DFT results

r²SCAN run on h-BN [P63/mmc], B on N's site next to B on N's site, at the measured lattice, charge 0 finished: net Bader charge of one boron atom located 3.9 Å from the centre of the defect = 2.22 e